First-principles data

With PET-OMat-S (machine-learned potential), we obtain for palladium germanide (Pd₃Ge) (I4/mcm, no. 140) (at 9 GPa) a volume per atom of 14.5 Å^3/atom.
Calculations on W₃Co₃Pt₂ intermetallic (Pmm2, no. 25) with DFT (PBEsol) yield a formation energy per atom of 0.09 eV atom⁻¹.
Calculations on Pd2AuBi4 (R-3m) with MACE-MPA-0 (machine-learned potential) (remark: without LO-TO splitting) yield a top zone-centre optical mode of 126 cm^-1.
Calculations on aluminum niobium oxide (AlNbO₄) (P2₁2₁2, no. 18) with DFT (LDA) yield a calculated E_gap of 2.23 eV.
Calculations on ScPt₆Zn intermetallic (P4/mmm, no. 123) with SevenNet-l3i5 (machine-learned potential) yield a compression modulus of 203 GPa.
Calculations on Cd2SnGeP2Sb2 (C2) with DFT (r2SCAN) yield a volume per atom of 28.3 Å^3/atom.
Calculations on barium tantalum oxide (BaTa₃O₈) (C2/m, no. 12) (on the lattice of BaV3O8) with DFT (r2SCAN) yield a density of electronic states g(E) within roughly 0.4 eV on either side of the Fermi level of 0.268 states/eV per atom.
With PBEsol+DMFT, we obtain for CrRh6Pt (P4/mmm) a largest screened d-shell local moment in the paramagnetic phase of 0.960 μ_B, a maximum instantaneous local moment of a d shell of 2.329 μ_B and a ratio of the quasiparticle effective mass to the band mass of 1.359.
With DFT (r2SCAN), we obtain for NaMnSi₂O₆ clinopyroxene (spins alternating (001) planes) a calculated E_gap of 1.15 eV.
With r2SCAN+rVV10, we obtain for PbGeS₃ (P-31m, no. 162) a formation energy per atom of -0.40 eV atom⁻¹.
With DFT (PBEsol), we obtain for Mg₇Se₅Te₂ (R3m, no. 160) an orientationally averaged effective hole mass (harmonic average) of 0.510 mₑ.
Calculations on Au₄Ga₃Pb₃ intermetallic (P3m1, no. 156) with AM05 yield a volume per atom of 22.8 Å^3/atom.
With DFT (r2SCAN), we obtain for YAgS2 (C2/m) an electron effective mass of 0.81 mₑ.
Calculations on YSc4AlN6 (P3m1) with MACE-MPA-0 (machine-learned potential) yield a compression modulus of 189 GPa.
Calculations on cesium vanadium telluride (Cs₃VTe₄) (I-43m, no. 217) with GW (G0W0@r2SCAN) yield a calculated E_gap of 2.55 eV.
Calculations on CoPt₂ intermetallic (Immm, no. 71) (spins up-up-down-down) with DFT (LDA) yield a net magnetization of 0.00 μ_B/atom.